Computed values

Calculations on CsCu3S2 (P-3m1, no. 164) (-4.5% uniaxial strain along [1-100]) with r2SCAN+D3(BJ) (remark: doubtful) yield an electron effective mass of 0.47 electron masses.

Calculations on Ba4Zr3SnO12 (P4/mmm, no. 123) (+1% biaxial strain in the (001) plane) with DFT (PBEsol) yield an electron effective mass of 0.59 electron masses.

Calculations on MgBi2SnO6 (R3, no. 146) with DFT-LDA yield an electron effective mass of 0.85 electron masses.

With DFT (PBEsol), we obtain for ScInSi2O7 (C2, no. 5) (-2% biaxial strain in the (010) plane) an electron effective mass of 0.53 electron masses.